First-principles data

| compound | symmetry | system | functional | remark | result |
|---|---|---|---|---|---|
| Sc₃S₂ | R3̄m, #166 | - | DFT-HSE06 | - | DOS within ~0.2 eV of EF 0.594 states/eV per atom |
| SrCaAuAl | Amm2 | (010) surface, 6.5 Å film | BLYP | doubtful | DOS within ~0.2 eV of EF 0.926 states/eV per atom |
| Zr3Ta2C5 | C2/m | - | r2SCAN+SOC | - | DOS within ~0.2 eV of EF 0.231 states/eV per atom |
| Ir₄CuGa₃ (100) surface | I4/mmm, #139 | 4.2 Å slab | DFT-PBEsol | - | DOS within ~0.2 eV of EF 1.097 states/eV per atom |
| SrMg₂Pt (001) surface | Cmcm, #63 | 12.2 Å slab | vdW-DF-C09 | - | DOS within ~0.2 eV of EF 0.430 states/eV per atom |
| Pd₃In | Pm3̄m, #221 | - | v2-sregTM | - | DOS within ~0.2 eV of EF 0.796 states/eV per atom; ⟨vF⟩ 3.540 10⁵ m/s |
| Hf₂ZrN (100) surface | Cmmm, #65 | 7.2 Å slab | DFT-PBEsol | - | DOS within ~0.2 eV of EF 0.918 states/eV per atom |
| Mg₃Sc₃CuGe₂ | P6̄2m, #189 | - | DFT-PBEsol | - | DOS within ~0.2 eV of EF 0.395 states/eV per atom |
| TiCrAs (101̄0) surface | P6̄2m, #189 | 22.7 Å slab | DFT-PBEsol | - | DOS within ~0.2 eV of EF 0.639 states/eV per atom; electron spin polarization in an energy window around EF -13.22 %; max. atomic spin moment ms 2.146 μB |
| AlB2-type chromium diboride (101̄1) surface | P6/mmm, #191 | 7.7 Å slab | DFT-r2SCAN | - | DOS within ~0.2 eV of EF 0.380 states/eV per atom; electron spin polarization in an energy window around EF -7.25 %; max. atomic spin moment ms 0.863 μB |
| Ca₂Zn₃Ge (110) surface | Pmc2₁, #26 | 11.4 Å slab | DFT (LDA) | - | DOS within ~0.2 eV of EF 0.457 states/eV per atom |
| BaPd₂Sb₂ (100) surface | P4/nmm, #129 | 9.4 Å slab | optB86b-vdW | - | DOS within ~0.2 eV of EF 0.560 states/eV per atom |
| BaRh2GaAs | I4mm | (100) surface, 8.4 Å film | DFT-PBEsol | - | DOS within ~0.2 eV of EF 0.543 states/eV per atom |
| BaZn₂ | Imma, #74 | - | DFT-HSE06 | - | DOS within ~0.2 eV of EF 0.493 states/eV per atom |
| LaNi₂Ga | P6₃/mmc, #194 | - | DFT (LDA) | - | DOS within ~0.2 eV of EF 0.772 states/eV per atom |
| YFeSi (100) surface | P4/nmm, #129 | 12.0 Å slab | AM05 | - | DOS within ~0.2 eV of EF 0.931 states/eV per atom; electron spin polarization in an energy window around EF -33.22 %; max. atomic spin moment ms 1.456 μB |
| silicon monotelluride | R3̄m, #166 | - | DFT (LDA) | - | DOS within ~0.2 eV of EF 0.116 states/eV per atom |
| GeSbTe₃ | R3m, #160 | nanosheet, 1L nanosheet | DFT (LDA) | doubtful | DOS within ~0.2 eV of EF 0.436 states/eV per atom |
| SrRuPF | P4/nmm, #129 | - | DFT-r2SCAN | - | DOS within ~0.2 eV of EF 0.258 states/eV per atom |
| PtAu2 | P-3m1 | - | GAM | - | DOS within ~0.2 eV of EF 0.416 states/eV per atom; ⟨vF⟩ 8.015 10⁵ m/s |
| Ta2NbC3 | P-3m1 | (10-10) surface, 5.4 Å film | DFT-r2SCAN | - | DOS within ~0.2 eV of EF 0.343 states/eV per atom |
| ScZrSe | P4/nmm | (110) surface, 10.7 Å film | DFT-PBEsol | - | DOS within ~0.2 eV of EF 0.902 states/eV per atom |
| LiZrSe2 | P-3m1 | - | DFT-HSE06 | - | DOS within ~0.2 eV of EF 0.347 states/eV per atom; ⟨vF⟩ 6.046 10⁵ m/s |
| CoPt₂Cu | - | film with its surfaces parallel to the (110) planes, t ≈ 8 Å, outermost Co atoms replaced with Rh | vdW-DF2 | - | DOS within ~0.2 eV of EF 1.227 states/eV per atom; electron spin polarization in an energy window around EF -44.10 %; max. atomic spin moment ms 1.893 μB |